{"compound": "Al₃Pt₂", "space_group": "P-3m1", "system": "platinum on the aluminum site (Pt_Al), Al 2d site", "method": "r²SCAN", "relaxation volume in a 180-site supercell [Å³]": 3.0, "shortest defect–Al distance [angstrom]": 2.67, "off-center displacement of the Pt defect atom [angstrom]": 0.07, "QTAIM charge of the Pt defect atom [e]": -1.11}
{"compound": "the gas-phase silylation WOCl4 + Si2H6 → WO(SiH3)Cl3 + SiH3Cl", "method": "ωB97X-D3(BJ)", "ΔS of reaction at 1 bar and 298 K [J/(mol K)]": 12.4, "ZPE correction to ΔH_rxn [kJ mol⁻¹]": 3.7}
{"compound": "rutile TiO2 with 1 Mg for Ti and 1 O vacancy in 8 formula units", "system": "lowest arrangement found, stress-free, space group Cm, the ideal rutile cell's axes a ≤ b, single domain at 0 K and fixed strain", "method": "GGA-PBEsol", "remark": "the same calculation in r2SCAN+rVV10 missed its lab check; the cell is polar, so this may be a frozen ferroelectric's response; undoped rutile TiO2 comes out much too soft", "⟨ε_s⟩": 104, "static relative permittivity along the a axis": 87.3, "static κ along the b axis": 87.3, "static dielectric tensor component ε_cc": 138}
{"compound": "rhodium (Rh)", "space_group": "Fm-3m", "system": "free-standing (111) nanofilm (thickness 0.66 nm), 3-atomic-layer slab, ordered Cl adsorption on the top side at a coverage of 8 × 10¹⁴ atoms/cm², conduction along [1-21] at 300 K", "method": "RPBE on rescaled r²SCAN geometries", "remark": "not checked against measurements; the adsorbed atoms are so close that they probably repel and overlap", "width-normalised Sharvin conductance G_Sh/W [G₀/nm]": 13.8, "ballistic conductance per unit cross-sectional area [×10¹⁵ S/m²]": 1.60, "(G_bal/A)/(G_bal/A)_bulk": 0.711, "conductivity normalised by its bulk value at the same constant τ": 0.472, "ballistic conductance normalised by that of the bare film for the same transport direction": 0.810}